Simulation summary

When RhH(CO)3* → Rh(CO)3* + H* on Rh(111) is calculated with rev-vdW-DF2, the TS Rh···H distance (bond cleavage) is 2.30 Å, the imaginary frequency of the transition state (magnitude, rigid slab) is 412 1/cm, the net atomic Bader charges summed over the adsorbate in the transition state is -0.66 e and the zero-point energy correction to the forward activation energy is -0.08 eV.